With r²SCAN, we obtain for Mg₄Co₇As₆ in Im3̄m a spectral reflectance R(λ) at 450 nm of 50 %, a spectral reflectance R(λ) at 550 nm of 52 %, a spectral reflectance R(λ) at 633 nm of 55 % and a spectral reflectance R(λ) at 650 nm of 56 %.

With r²SCAN, we obtain for Sc₃Pd₄Cd in R3̄m a spectral reflectance R(λ) at 450 nm of 28 %, a spectral reflectance R(λ) at 550 nm of 40 %, a spectral reflectance R(λ) at 633 nm of 51 % and a spectral reflectance R(λ) at 650 nm of 56 %.

Calculations on SrMg₂Ag₉ in R3̄m with r²SCAN yield a spectral reflectance R(λ) at 450 nm of 80 %, a spectral reflectance R(λ) at 550 nm of 85 %, a spectral reflectance R(λ) at 633 nm of 88 % and a spectral reflectance R(λ) at 650 nm of 88 %.

With r²SCAN, we obtain for TaNb₁₄Mo in P4/mmm a spectral reflectance R(λ) at 450 nm of 58 %, a spectral reflectance R(λ) at 550 nm of 55 %, a spectral reflectance R(λ) at 633 nm of 56 % and a spectral reflectance R(λ) at 650 nm of 56 %.

With r²SCAN, we obtain for Y₂Mg₃Zn₂ in C2/m a spectral reflectance R(λ) at 450 nm of 56 %, a spectral reflectance R(λ) at 550 nm of 57 %, a spectral reflectance R(λ) at 633 nm of 62 % and a spectral reflectance R(λ) at 650 nm of 63 %.

With r²SCAN, we obtain for MgZnSi in F-43m a spectral reflectance R(λ) at 450 nm of 58 %, a spectral reflectance R(λ) at 550 nm of 54 %, a spectral reflectance R(λ) at 633 nm of 55 % and a spectral reflectance R(λ) at 650 nm of 55 %.

Calculations on Sc₂MgNb in Cmmm with r²SCAN yield a spectral reflectance R(λ) at 450 nm of 54 %, a spectral reflectance R(λ) at 550 nm of 58 %, a spectral reflectance R(λ) at 633 nm of 58 % and a spectral reflectance R(λ) at 650 nm of 58 %.

Calculations on ScTaC in Pmmn with r²SCAN yield a spectral reflectance R(λ) at 450 nm of 38 %, a spectral reflectance R(λ) at 550 nm of 43 %, a spectral reflectance R(λ) at 633 nm of 52 % and a spectral reflectance R(λ) at 650 nm of 52 %.

Calculations on Pd₃Au₂Ga in Cmmm with r²SCAN yield a spectral reflectance R(λ) at 450 nm of 54 %, a spectral reflectance R(λ) at 550 nm of 59 %, a spectral reflectance R(λ) at 633 nm of 60 % and a spectral reflectance R(λ) at 650 nm of 61 %.

Calculations on Ag₃Ga in Pmmn with r²SCAN yield a spectral reflectance R(λ) at 450 nm of 63 %, a spectral reflectance R(λ) at 550 nm of 64 %, a spectral reflectance R(λ) at 633 nm of 78 % and a spectral reflectance R(λ) at 650 nm of 80 %.

Calculations on Au₂AgIn in I4/mmm with r²SCAN yield a spectral reflectance R(λ) at 450 nm of 69 %, a spectral reflectance R(λ) at 550 nm of 73 %, a spectral reflectance R(λ) at 633 nm of 76 % and a spectral reflectance R(λ) at 650 nm of 77 %.

With r²SCAN, we obtain for Rh2IrAu in P4/mmm a spectral reflectance R(λ) at 450 nm of 70 %, a spectral reflectance R(λ) at 550 nm of 77 %, a spectral reflectance R(λ) at 633 nm of 78 % and a spectral reflectance R(λ) at 650 nm of 78 %.

Calculations on LaMg₄Cu₂ in P4₂/mnm with r²SCAN yield a spectral reflectance R(λ) at 450 nm of 64 %, a spectral reflectance R(λ) at 550 nm of 75 %, a spectral reflectance R(λ) at 633 nm of 71 % and a spectral reflectance R(λ) at 650 nm of 70 %.

Calculations on MgIn₂Ga₄ in Cmmm with r²SCAN yield a spectral reflectance R(λ) at 450 nm of 87 %, a spectral reflectance R(λ) at 550 nm of 86 %, a spectral reflectance R(λ) at 633 nm of 87 % and a spectral reflectance R(λ) at 650 nm of 87 %.

Calculations on Co₃Pd₅ in P4/mmm with r²SCAN yield a spectral reflectance R(λ) at 450 nm of 62 %, a spectral reflectance R(λ) at 550 nm of 67 %, a spectral reflectance R(λ) at 633 nm of 68 % and a spectral reflectance R(λ) at 650 nm of 69 %.

Calculations on Sr₃Rh₂ in Cmmm with r²SCAN yield a spectral reflectance R(λ) at 450 nm of 46 %, a spectral reflectance R(λ) at 550 nm of 47 %, a spectral reflectance R(λ) at 633 nm of 47 % and a spectral reflectance R(λ) at 650 nm of 47 %.

Calculations on La4GaPS2 in P2/m with r2SCAN+rVV10 yield a spectral reflectance R(λ) at 450 nm of 28 %, a spectral reflectance R(λ) at 550 nm of 26 %, a spectral reflectance R(λ) at 633 nm of 31 % and a spectral reflectance R(λ) at 650 nm of 34 %.

Calculations on La3IrZn3 in C2/m with r²SCAN yield a spectral reflectance R(λ) at 450 nm of 53 %, a spectral reflectance R(λ) at 550 nm of 55 %, a spectral reflectance R(λ) at 633 nm of 58 % and a spectral reflectance R(λ) at 650 nm of 58 %.

Calculations on YPtAl₃ in Pnma with r²SCAN yield a spectral reflectance R(λ) at 450 nm of 46 %, a spectral reflectance R(λ) at 550 nm of 51 %, a spectral reflectance R(λ) at 633 nm of 52 % and a spectral reflectance R(λ) at 650 nm of 52 %.

With r²SCAN, we obtain for SrLa₂Pd₄As₄ in Pmmm a spectral reflectance R(λ) at 450 nm of 43 %, a spectral reflectance R(λ) at 550 nm of 41 %, a spectral reflectance R(λ) at 633 nm of 42 % and a spectral reflectance R(λ) at 650 nm of 42 %.

Calculations on Y₂Ru₃Si₅ in Ibam with r²SCAN yield a spectral reflectance R(λ) at 450 nm of 43 %, a spectral reflectance R(λ) at 550 nm of 43 %, a spectral reflectance R(λ) at 633 nm of 44 % and a spectral reflectance R(λ) at 650 nm of 45 %.

Calculations on AgAuSe in P2₁ with r2SCAN+rVV10 yield a spectral reflectance R(λ) at 450 nm of 38 %, a spectral reflectance R(λ) at 550 nm of 35 %, a spectral reflectance R(λ) at 633 nm of 35 % and a spectral reflectance R(λ) at 650 nm of 35 %.

Calculations on Ta4Mo3 in C2/m with r²SCAN yield a spectral reflectance R(λ) at 450 nm of 53 %, a spectral reflectance R(λ) at 550 nm of 55 %, a spectral reflectance R(λ) at 633 nm of 56 % and a spectral reflectance R(λ) at 650 nm of 57 %.

Calculations on Nb₃Pt₂N in P4₁32 with r²SCAN yield a spectral reflectance R(λ) at 450 nm of 55 %, a spectral reflectance R(λ) at 550 nm of 58 %, a spectral reflectance R(λ) at 633 nm of 57 % and a spectral reflectance R(λ) at 650 nm of 57 %.